| crystal | symmetry | case | theory | remark | result | experiment |
|---|---|---|---|---|---|---|
| GeTe | P3m1 | sheet, 1 layer | HSE03+SOC | doubtful: this k-mesh is coarse for a metal | electron affinity (EA) 3.46 eV | GeTe (R3m): electron affinity 4.2 eV (2e+20 carriers per cm³, from Al-Al2O3-GeTe junction, tunnelling) |
| Cd2GeSiP4 | I-4, tetragonal | - | r²SCAN+rVV10 | - | formation enthalpy -0.21 eV/atom | - |
| WTa4C5 | - | (100) film, ~14 Å thick ({211} of the parent cubic lattice) | mBEEF | - | vacuum work function 4.27 eV | - |
| Cr3V5 | - | (110) film, ~8 Å thick | r2SCAN | - | vacuum work function 4.84 eV | - |
| Cd5HgO6 | C2/m | (010) surface, 15.0 Å film | HSE06 | - | calculated band gap 0.00 eV | - |
| NiSbAs | Pmn21 | (010) surface, 9.8 Å film | HSE06 | - | DOS near E_F (about ±0.2 eV) 0.201 states/eV per atom | - |
| ZnKRbGe | Amm2, orthorhombic | substitutional Pb on the K site (Pb_K), 1 out of 8 | HSE06 | - | maximum spin magnetic moment on a single atom 0.099 Bohr magnetons | - |
| Ga8TeSe5S2 | P1 | Ge substituting for Ga (site 6 of 8), 1 in 16 | LDA | doubtful: the moment doesn't fit the electron count, so bands are partly filled on this k-mesh | calculated highest occupied to lowest unoccupied eigenvalue gap 0.000 eV | - |
| Al2Y6N | Fm-3m, cubic | - | PBEsol | - | VRH Poisson's ratio 0.220; polycrystalline P-wave velocity 5.223 km/s; polycrystalline transverse sound velocity 3.129 km/s; θ_D^el 358.6 K | - |
| HfNi6Ge4 | P-6m2, hexagonal | substitutional Au on the Ni site (Au_Ni) (11-fold site), 1 out of 18 | PBEsol | - | DOS near E_F (about ±0.4 eV) 0.493 states/eV per atom | - |
| W2P3 | C2/m | - | HSE06 | - | calculated band gap 0.00 eV | - |
| BeCd2SeTe2 | I-4m2 | (100) surface, 4.2 Å film | MS0 | - | γ_surf 0.24 J m-2 | - |
| AlCu2Pt | C2/m, monoclinic | (010) face, d_slab = 4.2 Å | PBEsol | - | γ_surf 2.11 J m-2 | - |
| Gd4MnFe3Si4 | I-42m | - | PBEsol+SOC | - | magnetic moment 2.52 μ_B/atom | - |
| AgPdPtB | R3m, rhombohedral | (11-20) face, d_slab = 4.6 Å | r2SCAN | - | average nearest-neighbour interatomic distance 2.208 Å; film thickness measured between the outermost atomic centers 3.177 Å; minimum nearest-neighbour distance 1.971 Å | - |
| InScO3 | R3, rhombohedral | neutral In vacancy (V_In) (site 2 of 2), 40-atom supercell | HSE06 | - | calculated largest energy gap near the Fermi level 2.330 eV; calculated highest occupied to lowest unoccupied eigenvalue gap 2.068 eV; total spin magnetic moment of the cell 3 Bohr magnetons; maximum spin magnetic moment on a single atom 0.831 Bohr magnetons | - |